C2 Y3(11-20) slab (space group R-3m, rhombohedral), 7.2 Å film / DFT (r2SCAN) / surface energy σ 1.47 J/m²
Mo4 S5 Se1 Te2 (space group Pm, monoclinic), substitutional Cl on the Te site (site 2 of 2), 1 in 4 / r2SCAN+D3(BJ) / lattice parameter a 5.626 Å / length of lattice vector b 3.251 Å / unit-cell edge length c 12.93 Å / mean dopant–neighbour distance over the 3 closest atoms 2.518 Å / change in average atomic volume -1.736 %
Al1 N4 Nb1 W2 (space group Pm, monoclinic), neutral N vacancy (site 2 of 4), 32-atom cell / DFT (PBEsol) / DOS within ~0.4 eV of E<sub>F</sub> 0.378 states/eV per atom
Ag3 Al1 Au4 (space group P4/mmm, tetragonal) / hybrid DFT (HSE06) (remark: doubtful: it includes the strain energy of another functional's geometry) / E<sub>f</sub> -0.15 eV per atom
In1 Mg1 N2 Ti4(11-20) slab (space group P-6m2, hexagonal), 7.6 Å film / r2SCAN+D3(BJ)-ATM / DOS within ~0.2 eV of E<sub>F</sub> 0.711 states/eV per atom
Al1 Co2 Cu2 (space group R-3m, rhombohedral) / DFT (PBEsol) / frequency of the lowest Γ-point optical mode (negative values denote imaginary frequencies) 87.90 cm⁻¹
Cr2Ir (space group Fd-3m), neutral Ir vacancy, 24-atom cell / DFT (r2SCAN) / DOS within ~0.4 eV of E<sub>F</sub> 0.757 states/eV per atom
Cd1 Ge1 K2 S2 Se2 (space group C2, monoclinic) / PET-OMat-S (machine-learned potential) / average volume per atom 27.6 Å³/atom
Ir4 Ru1(10-11) slab (space group R-3m, rhombohedral), 9.3 Å film / optPBE-vdW / workfunction 5.41 eV
Pb8 Te1, slab cut parallel to the (001) plane, about 10 Å thick, with Sn for the outermost Pb / WC / DOS within ~0.2 eV of E<sub>F</sub> 0.509 states/eV per atom
Br6 Ca1 Cs1 Sb1 (space group P312, trigonal) / hybrid DFT (HSE06) / lattice parameter a 7.453 Å / unit-cell edge length c 8.095 Å / theoretical density 3.301 g/cm³ / mean NN distance 2.924 Å / smallest interatomic separation 2.817 Å
C2 N3 Nb3 V2 (space group P3m1, trigonal), neutral vanadium vacancy (next to 3 C and 3 N), 40-atom cell / DFT (PBEsol) / DOS within ~0.4 eV of E<sub>F</sub> 0.428 states/eV per atom